{"formula": "bare p(2×2) buckled-dimer (100) surface of silicon modified by adding 1.7 HBr per square nanometer", "case": "recoil ejection of SiBr from the surface, 1.18 nm² cell, 0 K, initial velocity along the outward normal given to the whole SiBr unit, which is anchored by 3 Si-Si bonds and whose Si sits 2.08 Å below the top atom", "xc": "r2SCAN molecular dynamics", "remark": "not checked against measurements", "outward kinetic energy left to the SiBr once it has escaped (estimated after a recoil of 19.95 eV) [eV]": 9.43, "outward kinetic energy left to the SiBr once it has escaped (estimated after a recoil of 22.26 eV) [eV]": 12.46}